We ran DFT-PBE on MnFeTe2 (No. 164) (+0.5% uniaxial deformation along [0001]) and found that its cell length a is 4.137 Å, its lattice parameter c is 5.352 Å, its density is 7.662 g cm⁻³, its mean nearest-neighbour (NN) spacing is 2.672 Å, its minimum first-shell coordination distance d_min of Te is 2.670 Å and its longest center-to-vertex distance in the Te coordination polyhedron is 2.811 Å.